Calculated properties

Task: estimate the r²SCAN result for Hf0.25Zr0.75O2 (polar orthorhombic Pca2₁) doped with Ga on 12.5% of the cation sublattice and charge-balanced by vacancies on 3.12% of O sites (zero pressure, single Zr21Hf7Ga4O62 SQS realization, uniform (no nucleation or domain walls) switching via Pbcm with through-plane O displacement past the cations) (remark: the same calculation in r2SCAN+rVV10 missed its lab check; the polar phase is strongly distorted; includes an atom's hop to another site; real films switch at far lower fields).
Answer: forward-switching intrinsic Ec, from the steepest gradient of the energy–polarization path 17.6 MV/cm and intrinsic switching field from the maximum slope of the energy path, backward 13.9 MV/cm